Task: estimate the HSE06+D3 result for Na3SF (Pm-3m).
Answer: magnetization M 0.00 μB/atom

Task: estimate the PBE result for RbAgZn (P4/nmm).
Answer: volume per atom 32.6 Å³/atom